Calculated properties

Within r2SCAN+rVV10, an M-phase (P21/c) HfO2 (-111) film with 5 layers of metal ions and vacuum on both sides (at -1.5% biaxial strain, bare) (remark: not checked against measurements; the k-mesh can miss a band edge) is found to have an ionisation energy (mean of both faces) of 6.93 eV, an average electron affinity (EA) of the top and bottom surfaces of 2.73 eV and a computed bandgap (counting any surface states) of 4.20 eV.
Within HSE06 on r2SCAN+rVV10 geometries, a free-standing (001) slab of tetragonal (P42/nmc) ZrO2 with 4 cation layers (indexed on a 3.6 × 3.6 × 5.2 Å cell, bare) (remark: not checked against measurements; the k-mesh can miss a band edge) is found to have an ionisation energy (mean of both faces) of 8.32 eV, an average electron affinity (EA) of the top and bottom surfaces of 3.29 eV and a computed bandgap (counting any surface states) of 5.04 eV.
an M-phase (P21/c) Hf0.5Zr0.5O2 (001) film with 6 layers of metal ions and vacuum on both sides (Hf and Zr in alternate planes, 2×1 cell, bare) was studied in r2SCAN+rVV10 (remark: not checked against measurements; the k-mesh can miss a band edge), where its ionization potential (IP) at the face with the higher vacuum level equals 7.81 eV, its surface ionization potential on the side where the vacuum level lies lower equals 7.33 eV, its electron affinity of the surface with the higher vacuum level equals 3.73 eV, its EA (lower-vacuum-level face) equals 3.25 eV and its computed bandgap (counting any surface states) equals 4.08 eV.